Q: What does DFT (PBEsol) give for orthorhombic Ag₃Au₂Sn intermetallic (space group Fddd)?
A: The shear modulus G is 25 GPa and the modulus of elasticity in tension is 71 GPa.

Task: estimate the r²SCAN+rVV10 result for TiTe4 (space group P4/mcc).
Answer: shear modulus G 23 GPa and modulus of elasticity in tension 57 GPa

Task: estimate the r2SCAN meta-GGA result for hexagonal NaPrPb intermetallic (space group P6₃/mmc).
Answer: shear modulus G 23 GPa and modulus of elasticity in tension 58 GPa

Q: What does r2SCAN meta-GGA give for GdZrCo4B4 (space group P4/mmm)?
A: The shear modulus G is 128 GPa and the modulus of elasticity in tension is 313 GPa.

Q: What does r2SCAN meta-GGA give for BaCuGa (space group P63/mmc)?
A: The shear modulus G is 7 GPa and the modulus of elasticity in tension is 21 GPa.

Task: estimate the r2SCAN meta-GGA result for rhombohedral calcium aluminum arsenide (CaAl₂As₂) (space group R3̄m).
Answer: shear modulus G 44 GPa and modulus of elasticity in tension 108 GPa

Q: What does r2SCAN meta-GGA give for LaTaSi3 (space group P63/mmc)?
A: The shear modulus G is 83 GPa and the modulus of elasticity in tension is 204 GPa.

Task: estimate the DFT (PBEsol) result for tetragonal Ga₂GeTe (space group I4̄2d).
Answer: shear modulus G 30 GPa and modulus of elasticity in tension 76 GPa